Simulation summary

Task: estimate the DFT (r2SCAN) result for Pt4Ag2Au5 (P-1).
Answer: n(Pt 5d) per atom summed over filled states 9.1, centre of gravity of the occupied Pt 5d states with respect to the Fermi energy -2.69 eV, n(Ag 4d) per atom summed over filled states 9.8, centre of gravity of the occupied Ag 4d states with respect to the Fermi energy -4.40 eV, n(Au 5d) per atom summed over filled states 9.7 and centre of gravity of the occupied Au 5d states with respect to the Fermi energy -4.22 eV

Task: estimate the DFT (r2SCAN) result for Li2Mn3PuS6 (C2/m).
Answer: magnitude of the Mn spin magnetic moment with spin-orbit coupling 4.29 μ_B and magnitude of the Pu spin magnetic moment with spin-orbit coupling 4.06 μ_B

Task: estimate the DFT (r2SCAN) result for CaPdO(AsO4) (P-1).
Answer: energy above the convex hull 79 meV per atom, atomisation energy per atom 4.55 eV atom⁻¹ and crystallographic density Dx 4.95 g/cc

Q: What does r²SCAN+rVV10 give for La3GaO (Pm-3m)?
A: The lanthanum electric field gradient (Vzz) is -13.3 ×10²¹ V/m², the asymmetry parameter η of the La EFG tensor is 0.00, the La quadrupolar coupling magnitude is 66.0 MHz, the highest-frequency La NQR line is 14.1 MHz, the gallium electric field gradient (Vzz) is 0.00 ×10²¹ V/m² and the oxygen electric field gradient (Vzz) is 0.00 ×10²¹ V/m².